According to r²SCAN+rVV10, the Mo(110)/w-Al0.67Sc0.33N(0001)/Mo(110) capacitor in short circuit (8 cation planes thick, ordered alloy with zigzag chains of the rarer cation, bcc Mo strained to fit the film, abrupt single-domain model, with 1 N removed and 1 O added for each outermost cation at its top interface, polarized away from the top interface, at the interface that the polarization points away from) (remark: not checked against measurements) has an Al(film)–Mo(electrode) contacts per unit interface area of 8.4 per nm², a closest Al(film)···Mo(electrode) contact of 3.05 Å and a ⟨d⟩ of Al(film)–Mo(electrode) contacts of 3.16 Å.